Computed values

Task: estimate the r2SCAN+U result for BaCoF5 (barium cobalt fluoride) (C2/m, monoclinic).
Answer: formation energy -3.1 eV per atom

Q: What does r2SCAN+rVV10 give for Sr2Pd4SnBi3 (P-4m2)?
A: The formation energy is -0.7 eV per atom.

Q: What does DFT (r2SCAN) give for TlTaV2O8 (thallium tantalum vanadium oxide) (Pnma, orthorhombic)?
A: The formation energy is -2.5 eV per atom.

Task: estimate the DFT (r2SCAN) result for the La-Mg-Ag compound La2Mg3Ag (Pmm2, orthorhombic).
Answer: formation energy -0.1 eV per atom

Task: estimate the r2SCAN+rVV10 result for ThSe2I2 (P-1, triclinic).
Answer: formation energy -1.3 eV per atom

Task: estimate the DFT (r2SCAN) result for Ag5F (silver fluoride) (Cm, monoclinic).
Answer: formation energy -0.3 eV per atom

Task: estimate the r2SCAN+U result for KPuSnCl6 (potassium plutonium tin chloride) (P42nm, tetragonal).
Answer: formation energy -1.9 eV per atom

Q: What does r2SCAN+U give for CsNiO2 (C2/m)?
A: The formation energy is -1.2 eV per atom.

Task: estimate the r2SCAN+rVV10 result for Pr3AlN (Pm-3m).
Answer: formation energy -0.9 eV per atom

Q: What does DFT (r2SCAN) give for the Ta-Mo-Cr compound Ta3MoCr8 (P3m1, trigonal)?
A: The formation energy is 0.1 eV per atom.

Q: What does DFT (r2SCAN) give for Li7B18Cl (Amm2, orthorhombic)?
A: The formation energy is -0.4 eV per atom.

Q: What does DFT (r2SCAN) give for the Sr-Pd-Au compound SrPd2Au4 (I4/mmm, tetragonal)?
A: The formation energy is -0.5 eV per atom.

Q: What does DFT (r2SCAN) give for the Mg-Zr compound MgZr2 (C2/m, monoclinic)?
A: The formation energy is 0.0 eV per atom.

Task: estimate the r2SCAN+rVV10 result for CsYBe2Br8 (cesium yttrium beryllium bromide) (R-3, rhombohedral).
Answer: formation energy -1.6 eV per atom

Task: estimate the r2SCAN+rVV10 result for PbCeAg2Cl8 (P2/m).
Answer: formation energy -1.5 eV per atom

Q: What does DFT (r2SCAN) give for Ca2Ga3Si (Pmm2)?
A: The formation energy is -0.6 eV per atom.

Task: estimate the DFT (r2SCAN) result for the Ti-Nb-Au compound Ti3Nb3Au2 (R32, rhombohedral).
Answer: formation energy -0.3 eV per atom

Q: What does DFT (r2SCAN) give for the Hf-V-Al compound Hf2VAl3 (R-3m, rhombohedral)?
A: The formation energy is -0.5 eV per atom.

Q: What does r2SCAN+rVV10 give for C4H14Al2N2O10P2 (P21/c)?
A: The formation energy is -1.3 eV per atom.

Task: estimate the DFT (r2SCAN) result for the Sr-Mg-Ag-Al compound SrMg2Ag4Al (R-3m, rhombohedral).
Answer: formation energy -0.2 eV per atom

Q: What does DFT (r2SCAN) give for La2Pt (Pnma)?
A: The formation energy is -0.9 eV per atom.

Task: estimate the DFT (r2SCAN) result for NiRuAs (nickel ruthenium arsenide) (P21/m, monoclinic).
Answer: formation energy -0.2 eV per atom

Task: estimate the r2SCAN+rVV10 result for Cs2Y2ZrS6 (cesium yttrium zirconium sulfide) (C2/m, monoclinic).
Answer: formation energy -2.1 eV per atom

Q: What does DFT (r2SCAN) give for the La-Ag-Zn compound La5Ag2Zn (I4/mcm, tetragonal)?
A: The formation energy is -0.2 eV per atom.

Q: What does DFT (r2SCAN) give for Tl2PbZnF6 (thallium lead zinc fluoride) (R-3, rhombohedral)?
A: The formation energy is -2.3 eV per atom.

Task: estimate the DFT (r2SCAN) result for silver tetrafluoroaurate (AgAuF4) (I4/mcm, tetragonal).
Answer: formation energy -1.3 eV per atom

Task: estimate the DFT (r2SCAN) result for RbMgInF6 (rubidium magnesium indium fluoride) (Imma, orthorhombic).
Answer: formation energy -3.2 eV per atom

Task: estimate the DFT (r2SCAN) result for FeNiRuGe (iron nickel ruthenium germanide) (F-43m, cubic).
Answer: formation energy -0.1 eV per atom

Q: What does DFT (r2SCAN) give for LaRh3Ge2 (P6/mmm)?
A: The formation energy is -0.9 eV per atom.

Task: estimate the r2SCAN+rVV10 result for C13H9N3O6S2 (P-1, triclinic).
Answer: formation energy 0.0 eV per atom

Q: What does DFT (r2SCAN) give for the La-Cu-Ag compound La2CuAg2 (Amm2, orthorhombic)?
A: The formation energy is -0.2 eV per atom.

Task: estimate the DFT (r2SCAN) result for the Sc-Ti-Rh compound ScTiRh (P4/nmm, tetragonal).
Answer: formation energy -0.6 eV per atom